Computed values

Compound, Space group, System, Method, Remark, Result
ordered GaP0.375As0.625, Cm, "neutral P monovacancy (V_P) (site 1 of 3), 32-atom host supercell", DFT (PBEsol), -, calculated gap between the highest occupied and lowest unoccupied levels 0.000 eV
rock-salt YN, -, "Cl replacing N (Cl_N), on 1 of 16 sublattice sites", DFT (PBEsol), -, calculated gap between the highest occupied and lowest unoccupied levels 0.000 eV
W2Ba3O9, R-3c, "Gd replacing W (Gd_W), on 1 of 4 sublattice sites", hybrid DFT (HSE06), -, calculated gap between the highest occupied and lowest unoccupied levels 2.428 eV; total magnetic moment per cell 4 μB; max. atomic spin moment ms 6.863 μB
Bi2Sb4SeTe8, P3m1, "neutral Bi antisite on the Sb site (Bi_Sb) (site 2 of 4), 45-atom host supercell", DFT (LDA), -, calculated gap between the highest occupied and lowest unoccupied levels 0.140 eV
SiO2, C2/c, "Re replacing Si (Re_Si) (site 1 of 2), on 1 of 18 sublattice sites", RS-DDH, -, calculated gap between the highest occupied and lowest unoccupied levels 5.159 eV; total magnetic moment per cell 1 μB; max. atomic spin moment ms 0.540 μB
rhombohedral AlLaO3, -, "vanadium replacing La, on 1 of 8 sublattice sites", DFT (r2SCAN), -, calculated gap between the highest occupied and lowest unoccupied levels 2.071 eV
InGa4NAs4, Cm, "neutral In-on-Ga antisite (site 3 of 4), 30-atom cell", hybrid DFT (HSE06), -, calculated gap between the highest occupied and lowest unoccupied levels 0.155 eV
MnYbSb2, P4/nmm, "Cd replacing Sb (Cd_Sb) (8-fold site), on 1 of 16 sublattice sites", hybrid DFT (HSE06), 4f levels left out, calculated gap between the highest occupied and lowest unoccupied levels 0.000 eV
ordered Hg0.75Zn0.25S0.5Se0.5, Pmm2, "I replacing S (I_S) (next to 4 Hg), on 1 of 8 sublattice sites", DFT (r2SCAN), -, calculated gap between the highest occupied and lowest unoccupied levels 0.000 eV
Ga2In5AsSb6, Cm, "neutral Sb monovacancy (V_Sb) (site 1 of 6), 42-atom host supercell", optB88-vdW, -, calculated gap between the highest occupied and lowest unoccupied levels 0.000 eV
dreyerite (VBiO4), -, "Co replacing vanadium (Co_V), on 1 of 6 sublattice sites", hybrid DFT (HSE06), -, calculated gap between the highest occupied and lowest unoccupied levels 0.000 eV; total magnetic moment per cell 4 μB; max. atomic spin moment ms 2.925 μB
ordered Ga0.875Al0.125P0.875As0.125, Cm, "neutral P antisite on the Ga site (P_Ga) (site 3 of 7), 32-atom host supercell", AM05, -, calculated gap between the highest occupied and lowest unoccupied levels 0.000 eV